DFT results

| Crystal | Symmetry | System | Functional | Remark | Result |
|---|---|---|---|---|---|
| an isolated pair of neutral Na and Pt atoms | - | lowest electronic state found, relative to the separate atoms | scalar-relativistic ωB97M-V | not checked against measurements | E_int at R = 0.25 Å 8171.0 eV; E_int at R = 0.3 Å 5219.0 eV; E_int at R = 0.35 Å 3501.9 eV; E_int at R = 0.4 Å 2445.4 eV; E_int at R = 0.45 Å 1751.0 eV; E_int at R = 0.5 Å 1272.8 eV |
| free-standing rock-salt (Fm-3m) AlN(110) slab with 3 cation layers | - | nothing adsorbed on either face | r²SCAN+rVV10 | not checked against measurements | cation-plane spacing d(1–2), numbered from the outermost plane, mean of top and bottom 1.340 Å |
| substitutional Ga on the Ta site in amorphous Ta2N | - | mean of the per-site values | r²SCAN | not checked against measurements; a learned potential made the glass | substitution energy with bulk Ga and bulk Ta as reference states 1.52 eV |
| N3 Ta4 | No. 139 | Al substituting for N, ordered alloy, most stable of the symmetry-inequivalent sites | RPBE on r²SCAN geometries | not checked against measurements | Al impurity formation energy, referenced to bulk Al and N2 6.81 eV |
| rupture of the Si–N linkage of Si(OH)3-NH2, a molecular model of silicon nitride, by HF together with HCl in aqueous medium | - | with 3 extra water molecules treated explicitly, 1 mol L⁻¹ preassembled etchant, via an associative pathway | LC-ωPBE-D3(BJ)/SMD//B3LYP-D4 | this method missed its lab check; ωB97M-V's Si-N barriers are far below those from measured etch rates | activation free energy at 25 °C (largest rise from the reactants or any earlier minimum, on or off the pathway) 24.7 kJ/mol; log10 of the Eyring rate constant per bond (s⁻¹) at 25 °C and 1 M preassociated etchant 8.5 |
| CH3NC(CH3)NCH2 adsorbed on Ir(111) | - | - | rev-vdW-DF2 | this method missed its lab check | surface binding energy of the adsorbate, Eb (negative if bound) -3.32 eV; ΔE_form with CH4, NH3 and H2 gases as the energy reference 2.82 eV |
| Ce-doped polar orthorhombic Hf0.5Zr0.5O2 (Pca2₁) with Ce on 6.25% of cation sites | - | biaxially strained (0%) (001) film, single Hf15Zr15Ce2O64 SQS, coherent polarization reversal by exchange of the polar and nonpolar spacer layers | HSE06 on r²SCAN+rVV10 geometries | - | calculated Eg (at the transition state) 4.21 eV |
| zinc-blende-type ZnO alloyed with Mg at a cation fraction of 25% | - | no applied stress, one SQS realization with cell contents Zn36Mg12O48 | HSE06 on r²SCAN+rVV10 geometries | this method missed its lab check | calculated Eg (counting any defect levels) 3.00 eV |
| free-standing HfO2 slab (parent phase: non-polar orthorhombic Pbcn, orientation: (001), cation layers: 5) | - | bare slab, Miller indices for a 4.9 × 5.7 × 5.2 Å cell | r²SCAN+rVV10 | not checked against measurements | in-plane surface stress τ in the direction of the 4.90 Å cell vector (positive in tension) 1.22 N/m; tension-positive surface stress at right angles to the cell's 4.90 Å side -1.11 N/m; shear surface stress abs(f12) (axis 1 along the 4.90 Å lattice vector) 0.01 N/m |
| IGZO | No. 10 | vacancy-W pair (Vac_In–W_In), Ga and Zn ordered in rows, charge +2, spin 1, on the In site with 6 O at a mean 2.19 Å and the In site with 6 O at a mean 2.19 Å, about C2 symmetry, nucleus: O with 2 Ga at 1.87 to 2.20 Å and 2 Zn at 1.97 Å, 2.94 Å from the atom with the most spin, mean of 2 alike | PBEsol on HSE06 geometries | the sign means little, as η is near 1 | electric quadrupole interaction constant eQV_zz/h of O-17 2.76 MHz |
| ordered Hf0.5Zr0.5O2 | No. 7 | Mg substituting for Hf, polar orthorhombic phase, Hf and Zr in alternate (001) planes, charge -1, spin 1/2, about C1 symmetry, nucleus: O with 1 Mg at 2.11 Å, 1 Hf at 2.26 Å and 1 Zr at 2.28 Å, with the most spin | HSE | - | p-orbital spin population in the atom's PAW sphere 0.682 electrons |
| gaseous RhCp(NH3) | - | name: ammine(cyclopentadienyl)rhodium | binary-encounter-Bethe (BEB) theory on Hartree-Fock orbitals with an ωB97M-V threshold | not checked against measurements; Hartree-Fock's electronic state may differ from DFT's | peak total electron-impact ionisation cross-section 21.4 Å²; electron energy at which the ionization cross section peaks 72 eV |
| nitrogen in-diffusion at Cu(111) | - | 2.0 N/nm², most stable surface site → most stable subsurface site within the top 2.15 Å | rev-vdW-DF2 | - | overall energy barrier without zero-point correction 0.62 eV; ZPE-corrected barrier minus uncorrected barrier -0.01 eV; pre-exponential factor at 300 °C 6e+12 s⁻¹ |
| reaction RuH2(PF3)4(g) + Al(CH3)3(g) → RuAl(s) + 4 PF3(g) + 1/2 C2H6(g) + 2 CH4(g) | - | - | ωB97M(2) with measured sublimation enthalpies and rev-vdW-DF2's formation energy of the solid | the same calculation in ωB97M-V missed its lab check | 298 K reaction enthalpy -0.07 eV |
| reaction Ni(iPr-amd)2(g) + 2 SiH3CH3(g) → NiSi2(s) + 2 CH3CH(CH3)NC(CH3)NC(CH3)CH3(g) + 3 H2(g) + 2 CH4(g) | - | iPr-amd: N,N'-diisopropylacetamidinate | ωB97M(2) with measured sublimation enthalpies and rev-vdW-DF2's formation energy of the solid | the same calculation in ωB97M-V missed its lab check | 298 K reaction enthalpy -0.91 eV |
| PH3 precursor or reactant on an unpassivated β-Si3N4(0001) surface | - | molecular adsorption, coverage 0.67 nm⁻² | r²SCAN+rVV10 | the surface is metastable, as it has a lower form; at best metastable, as a reacted form is lower in r2SCAN+rVV10 | deformation energy of the surface 0.34 eV; adsorbate distortion energy 0.23 eV; adsorbate-surface interaction energy E_int at the adsorbed geometry -2.43 eV; E_ads,nl (nonlocal dispersion part of the adsorption energy) -0.19 eV; change in zero-point vibrational energy on adsorption 0.13 eV; highest-frequency harmonic mode of the adsorbate 2558 cm^-1 |